Simulation summary

Q: What does r²SCAN+rVV10 give for Rb4Au2BiP (Amm2)?
A: The average volume of rubidium atoms by Bader partitioning is 30.3 Å^3, the average volume of gold atoms by Bader partitioning is 34.8 Å^3, the average volume of bismuth atoms by Bader partitioning is 48.9 Å^3 and the average volume of phosphorus atoms by Bader partitioning is 36.6 Å^3.

Task: estimate the r²SCAN result for Sc2Co5GaB2 (P4/mbm).
Answer: volume 11.1 A^3/atom

Q: What does r²SCAN give for PtSiS (P213)?
A: The platinum 5d occupation number per atom is 8.7, the mean energy of the filled platinum 5d states measured from the valence band edge is -3.69 eV, the silicon 3p occupation number per atom is 2.5, the mean energy of the filled silicon 3p states measured from the valence band edge is -3.72 eV, the sulfur 3p occupation number per atom is 4.5 and the mean energy of the filled sulfur 3p states measured from the valence band edge is -3.97 eV.

Task: estimate the r²SCAN result for Sn4Ru4Sr3 (I-43m).
Answer: wavelength of the dip in R(λ) 570 nm and dip reflectance 39 %